Ga2InB3N6 (P3m1), under an applied pressure of 1.5 GPa; PBE; average volume per atom 9.3 Å³/atom